Calculations on YV4Fe8 (I4/mmm) with DFT (r2SCAN) yield a formation energy of -0.04 eV/atom.
Calculations on Cs3ThBr7 (Cm) with r2SCAN+rVV10 yield a band centre from the valence band top (filled shells, Br 4p) of -1.49 eV.
With DFT (r2SCAN), we obtain for MnV2S4 (C2/m) a Curie Weiss temperature of -108 K.
Calculations on Bi3TeS2 (P-3m1) with r2SCAN+rVV10 yield an absorption of a small sphere in water (400 to 700 nm) of 5.6 μm²/μm³ and an absorption of a small sphere in water (700 to 1350 nm) of 1.8 μm²/μm³.
Calculations on AgTeSe2 (Pmn21) with hybrid DFT (HSE06) yield a calculated band gap of 0.00 eV.
Calculations on SrLaCuSe3 (Pnma) with r2SCAN+rVV10 yield a mean electron effective mass of 0.69 m_e.
With r2SCAN+rVV10, we obtain for MnIrO6 (C2) a hole mass (at 10° from a) of 3.2 m_e, a hole mass (along b) of 4.8 m_e and a hole mass (at 10° from the normal to the ab plane) of 9.0 m_e.
Calculations on TaP2O7 (Pa-3) with DFT (r2SCAN) yield a mean electron effective mass of 2.30 m_e.
With DFT (r2SCAN), we obtain for SrAu9Bi2 (R-3m) a volume of 21.5 Å³/atom.
Calculations on CsRb2YI6 (R3) with r2SCAN+rVV10 yield a band centre from the valence band top (filled shells, I 5p) of -0.80 eV.
Calculations on NiIr3 (Cmmm) with DFT (r2SCAN) yield a site moments (Ni) of 1.07 μB.
With DFT (r2SCAN), we obtain for FeIrCuGa (F-43m) an interband ε2 (3 eV) of 17 and an interband ε2 (5 eV) of 7.7.